DFT results

crystal; functional; result
oxidative addition of the Cl3Si–Cl bond to SiF2; HSE06 (Psi4); "dissociation energy of the complex back to reactants 1.15 kJ/mol; insertion barrier ΔE‡ 64.72 kJ/mol; reaction energy ΔE -137.10 kJ/mol"
oxidative addition of the H3Ge–NH2 bond to Si(SH)(NH2); OrbMol (a learned potential, on PBE0 structures); "dissociation energy of the complex back to reactants 37.81 kJ/mol; insertion barrier ΔE‡ 18.07 kJ/mol; reaction energy ΔE -184.17 kJ/mol"
oxidative addition of the H3Si–SH bond to SiH(OH); r2SCAN (PySCF); "dissociation energy of the complex back to reactants 38.01 kJ/mol; insertion barrier ΔE‡ -16.43 kJ/mol; reaction energy ΔE -206.44 kJ/mol"
oxidative addition of the H3Si–NH2 bond to P(OH); OrbMol (a learned potential, on PBE0 structures); "dissociation energy of the complex back to reactants 65.86 kJ/mol; insertion barrier ΔE‡ -61.47 kJ/mol; reaction energy ΔE -202.89 kJ/mol"
oxidative addition of the H3Si–OH bond to Si(OH)2; OrbMol (a learned potential, on PBE0 structures); "dissociation energy of the complex back to reactants 16.64 kJ/mol; insertion barrier ΔE‡ 45.95 kJ/mol; reaction energy ΔE -137.34 kJ/mol"
oxidative addition of the H3Si–PH2 bond to SnHF; OrbMol (a learned potential, on PBE0 structures); "dissociation energy of the complex back to reactants 53.66 kJ/mol; insertion barrier ΔE‡ 116.43 kJ/mol"
the insertion of SiH(NH2) into H3Si-Cl; OrbMol (a learned potential, on PBE0 structures); "dissociation energy of the complex back to reactants 10.36 kJ/mol; insertion barrier ΔE‡ 27.49 kJ/mol; reaction energy ΔE -157.01 kJ/mol"
oxidative addition of the H3Si–F bond to SiH(OH); CCSD(T) at the basis limit; "dissociation energy of the complex back to reactants 10.30 kJ/mol; insertion barrier ΔE‡ 31.40 kJ/mol; reaction energy ΔE -192.25 kJ/mol"
the insertion of AlF into H3Ge-NHSiH3; HSE06 (Psi4); "dissociation energy of the complex back to reactants 19.99 kJ/mol; insertion barrier ΔE‡ 36.08 kJ/mol; reaction energy ΔE -179.58 kJ/mol"
the insertion of Al(CH3) into H3Si-PH2; ωB97M-V (PySCF, def2-TZVPD); "dissociation energy of the complex back to reactants 9.54 kJ/mol; insertion barrier ΔE‡ 61.99 kJ/mol; reaction energy ΔE -131.10 kJ/mol"
oxidative addition of the H3Si–Br bond to Al(CH3); MP2 (Psi4); "dissociation energy of the complex back to reactants 10.67 kJ/mol; insertion barrier ΔE‡ 27.20 kJ/mol; reaction energy ΔE -195.23 kJ/mol"
the insertion of Al(SiH3) into H3Si-OH; OrbMol (a learned potential, on PBE0 structures); "dissociation energy of the complex back to reactants 43.87 kJ/mol; insertion barrier ΔE‡ 21.38 kJ/mol; reaction energy ΔE -163.70 kJ/mol"
the insertion of AlCl into H3Si-Cl; OrbMol (a learned potential, on PBE0 structures); "dissociation energy of the complex back to reactants 15.76 kJ/mol; insertion barrier ΔE‡ 73.06 kJ/mol; reaction energy ΔE -124.34 kJ/mol"
the insertion of CF2 into H3Si-OH; OrbMol (a learned potential, on PBE0 structures); "dissociation energy of the complex back to reactants 6.04 kJ/mol; insertion barrier ΔE‡ 52.27 kJ/mol; reaction energy ΔE -126.03 kJ/mol"
oxidative addition of the H3Si–NH2 bond to BF; ωB97M-V (PySCF); "dissociation energy of the complex back to reactants 3.34 kJ/mol; insertion barrier ΔE‡ 24.24 kJ/mol; reaction energy ΔE -257.10 kJ/mol"
oxidative addition of the H3Si–OCH3 bond to AlH; ωB97M-V (PySCF); "dissociation energy of the complex back to reactants 53.61 kJ/mol; insertion barrier ΔE‡ -3.63 kJ/mol; reaction energy ΔE -155.21 kJ/mol"